We ran r2SCAN+U on trigonal SrFeRuO6(11-22) (space group P312, #149) (O termination above 2 O, from the bulk band edges) and found that its CBM depth below vacuum is 5.50 eV.
We ran DFT-HSE06 on the V_Ba defect in rhombohedral Ba6SnNb4O18 (space group R-3m, #166) (crystallographic site 6c, frac. coords. [0, 0, 0.36]) (remark: further charges may be stable) and found that its (+2/−2) transition level above the valence band is 0.85 eV and its (+2/−2) transition level below the conduction band is 3.92 eV.
We ran r2SCAN+rVV10 on tetragonal Sr2CoRhSi2 (space group P-4m2, #115) and found that its formation energy from the elements is -0.61 eV atom⁻¹.
When the V_O defect in monoclinic CuNbO3 (space group C2/m, #12) (Wyckoff site 4i, x = 0.13, y = 0, z = 0.44) is calculated with r2SCAN with HSE06 band edges (remark: further charges may be stable), the (+2/0) transition level above the valence band is 1.51 eV and the (+2/0) transition level below the conduction band is 0.70 eV.
When orthorhombic Y2Ni2In(110) (space group Cmmm, #65) (Y termination above Ni) is calculated with DFT-r2SCAN, the outward shift δz of outer Y atoms with respect to mid-slab is -0.12 Å.
We ran r2SCAN+rVV10 with HSE06 band edges on Al on Ge's site in Tl2GeSe3 (space group P-1) (in the growth that favours it most) (remark: further charges may be stable) and found that its E_form (EF at midgap) is 0.08 eV.
When Te vacancy in La2Ag2O2TeSe (space group P4mm) is calculated with r2SCAN with HSE06 band edges, the number of unpaired electrons per defect of charge +2 is 0.00, the number of unpaired electrons per defect of charge +1 is 1 and the number of unpaired electrons per defect of charge 0 is 0.00.
When a Ce substitutional on Au in AuAsO4 (space group #15) is calculated with r2SCAN with HSE06 band edges (remark: further charges may be stable), the (+1/0) donor level above the valence band is 2.27 eV, the donor ionization energy (+1/0) is 1.45 eV, the (0/−2) transition level above the valence band is 3.26 eV and the (0/−2) transition level below the conduction band is 0.45 eV.
When cubic Laves phase SrPd2(100) (space group Fd-3m, #227) (a half layer of Pd termination above Sr) is calculated with DFT-r2SCAN, the electron work function is 3.13 eV.
We ran r2SCAN+rVV10 with HSE06 band edges on Sb on Sn's site in Sr2SnS4 (space group Ama2) (remark: further charges may be stable) and found that its (+1/−1) transition level above the valence band is 2.15 eV and its (+1/−1) transition level below the conduction band is 1.45 eV.
We ran r2SCAN with HSE06 band edges on the Mg_Cu defect in monoclinic Cu2HfTe2Se (space group C2/m, #12) (Wyckoff position 4i (0.05, 0, 0.16), at the chemical potential limit that most favours the defect) and found that its E_f(q = +1, EF = E_VBM) is 0.83 eV and its E_f(q = 0, EF = E_VBM) is 1.65 eV.
When the (100) surface of GdAl (space group Pbcm) (ending in Gd over Al) is calculated with DFT-r2SCAN, the m_loc of the uppermost Gd sites is 7.64 μB.